Simulation summary

## SnGe3 in R-3, (10-10)-oriented surface, thickness t = 9.0 Å
HSE06 results
theoretical band gap: 0.00 eV

## InAuPd4 in C2/m, (100)-oriented surface, thickness t = 8.4 Å
HISS results
theoretical band gap: 0.00 eV

## Ga8SeS7 in Cm
rev-vdW-DF2 results
theoretical band gap: 1.41 eV

## Cd3LiRbO4 in Cm, (010)-oriented surface, thickness t = 7.3 Å
HSE06 results
theoretical band gap: 2.27 eV

## HgMgS2 in Pmc21
PBEsol results
theoretical band gap: 1.19 eV

## PbSr3Te4 in P4/mmm, (110)-oriented surface, thickness t = 6.6 Å
LDA results
theoretical band gap: 1.80 eV

## InGa3N2As2 in R3m, (11-20) surface, 5.4 Å film
LDA results
theoretical band gap: 0.32 eV

## SnIn5 in R32
BEEF-vdW results
theoretical band gap: 0.00 eV